First-principles data

* RuNi2Cu in R3m: GGA-PBEsol elastic constant C12 185.6 GPa, elastic constant C13 133.9 GPa, elastic constant C33 399.2 GPa, elastic constant C44 90.27 GPa, largest atomic spin magnetic moment 0.306 μB, Voigt-Reuss-Hill Poisson ratio ν_VRH 0.317
* VIrAl2 in Fm-3m: GGA-PBEsol elastic constant C12 148.4 GPa, elastic constant C44 140.6 GPa, largest atomic spin magnetic moment 2.138 μB, MAE (positive for easy axis) 0.000 meV per atom, E_MCA/V (easy axis positive) 0.000 MJ/m³, orbital magnetic moment of the most magnetic element 0.039 μB
* RuFeAl2 in Fm-3m: GGA-PBEsol elastic constant C12 151.6 GPa, elastic constant C44 129.2 GPa, largest atomic spin magnetic moment 1.078 μB, Voigt-Reuss-Hill Poisson ratio ν_VRH 0.282, longitudinal wave speed cL in a polycrystal 6.887 km s⁻¹, polycrystalline shear wave velocity 3.793 km s⁻¹
* Al2Co3Ti in P4/mmm: GGA-PBEsol elastic constant C12 172.7 GPa, elastic constant C13 137.3 GPa, elastic constant C33 286.7 GPa, elastic constant C44 113.9 GPa, Voigt-Reuss-Hill Poisson ratio ν_VRH 0.299, longitudinal wave speed cL in a polycrystal 6.840 km s⁻¹
* FeCr3 in R-3m: GGA-PBEsol elastic constant C12 177.3 GPa, elastic constant C13 183.7 GPa, elastic constant C33 461.9 GPa, elastic constant C44 123.4 GPa, largest atomic spin magnetic moment 1.592 μB, Voigt-Reuss-Hill Poisson ratio ν_VRH 0.298
* FeCo2Pt in P4mm: GGA-PBEsol elastic constant C12 101.0 GPa, elastic constant C13 191.4 GPa, elastic constant C33 306.3 GPa, elastic constant C44 130.1 GPa, largest atomic spin magnetic moment 2.723 μB, Voigt-Reuss-Hill Poisson ratio ν_VRH 0.306
* AlAgCo2 in P-6m2: GGA-PBEsol elastic constant C12 131.6 GPa, elastic constant C13 67.31 GPa, elastic constant C33 259.4 GPa, elastic constant C44 54.94 GPa, largest atomic spin magnetic moment 0.993 μB, Voigt-Reuss-Hill Poisson ratio ν_VRH 0.309
* Pd3Ni in I4/mmm: GGA-PBEsol elastic constant C12 185.0 GPa, elastic constant C13 175.0 GPa, elastic constant C33 267.0 GPa, elastic constant C44 96.85 GPa, largest atomic spin magnetic moment 0.897 μB, Voigt-Reuss-Hill Poisson ratio ν_VRH 0.351
* GaFeMn in I4mm: r²SCAN (remark: doubtful: it relaxed to a cell whose proportions differ from the given one's by over 8%) elastic constant C12 33.87 GPa, elastic constant C13 74.59 GPa, elastic constant C33 172.8 GPa, elastic constant C44 73.27 GPa, largest atomic spin magnetic moment 3.768 μB, Voigt-Reuss-Hill Poisson ratio ν_VRH 0.275
* FePtCu2 in I-4m2: GGA-PBEsol elastic constant C12 173.4 GPa, elastic constant C13 175.3 GPa, elastic constant C33 258.3 GPa, elastic constant C44 97.02 GPa, largest atomic spin magnetic moment 2.942 μB, Voigt-Reuss-Hill Poisson ratio ν_VRH 0.350